First-principles data

Task: estimate the SevenNet-l3i5 (machine-learned potential) result for the (010) surface of SrMgF4 (space group Cmc21) (7.4 Å film).
Answer: surface energy per unit area 0.37 J m⁻²

Q: What does PBEsol give for the (001) surface of YNbO4 (space group P2/c) (7.9 Å film)?
A: The surface energy per unit area is 0.99 J m⁻².

Q: What does PBE give for B3 MgSe(110) (4.2 Å thick) (remark: doubtful: it includes the strain energy of another functional's geometry)?
A: The surface energy per unit area is 0.40 J m⁻².

Task: estimate the PBE+D3(BJ) result for rutile SnO₂(001) (9.7 Å thick) (remark: doubtful: it includes the strain energy of another functional's geometry).
Answer: surface energy per unit area 2.13 J m⁻²

Task: estimate the SevenNet-l3i5 (machine-learned potential) result for the (010) surface of MnCoP (space group Pnma) (6.9 Å film).
Answer: surface energy per unit area 2.02 J m⁻²

Q: What does PBE give for C1 Nb1 Ta1(112̄0) (space group P3m1) (6.3 Å thick)?
A: The surface energy per unit area is 3.32 J m⁻².

Q: What does WC give for CrB-type CaSi(001) (space group Cmcm) (9.7 Å thick) (remark: doubtful: it includes the strain energy of another functional's geometry)?
A: The surface energy per unit area is 0.90 J m⁻².

Q: What does PET-OMAD-S (machine-learned potential) give for wurtzite ZnTe(112̄0) (6.4 Å thick)?
A: The surface energy per unit area is 0.30 J m⁻².
When ZnTe (F-43m) is measured, the surface energy is 0.56 J/m² ((110) face, fracture energy, fracture experiments).

Task: estimate the PBEsol result for Al6 Ni1(112̄0) (space group R3̄m) (5.6 Å thick).
Answer: surface energy per unit area 1.26 J m⁻²

Q: What does PBEsol give for ordered CoGe₀.₅Si₀.₅(001) (space group P2₁) (13.7 Å thick) (remark: doubtful: it includes the strain energy of another functional's geometry)?
A: The surface energy per unit area is 2.23 J m⁻².

Q: What does EAM (force field) give for L10 PdAu(110) (8.0 Å thick)?
A: The surface energy per unit area is 1.32 J m⁻².

Q: What does PBE give for ordered Ga₀.₅Al₀.₅Sb(010) (space group Cm) (8.4 Å thick)?
A: The surface energy per unit area is 0.38 J m⁻².